free-standing ZrO2 slab (parent phase: polar orthorhombic Pca21, orientation: (001), cation layers: 6), P ∥ c, 1×2 supercell of area 53 Å², 2 OH⁻/H⁺ adsorbate pairs on the +/− polar faces, 1 Zn on Zr sites plus 1 V_O, dopants in the first cation layer at the + face
functional: r2SCAN+rVV10
remark: not checked against measurements; the doped film is only metastable
energy of solution with wurtzite ZnO as reactant and monoclinic ZrO2 as product: 0.483 eV per Zn